First-principles data

Task: estimate the hybrid DFT (HSE06) result for neutral Cd on the Mg site (Cd$_{\mathrm{Mg}}$) in MgCdO$_{2}$ (No. 59) (32-atom cell, from the pure elements).
Answer: defect formation enthalpy ΔH$_{f}$ 3.63 eV

Task: estimate the DFT (PBEsol) result for the neutral La vacancy (V$_{\mathrm{La}}$) in La$_{2}$Pd$_{3}$Zn$_{6}$ (No. 157) (33-atom cell, from the pure elements).
Answer: defect formation enthalpy ΔH$_{f}$ 3.62 eV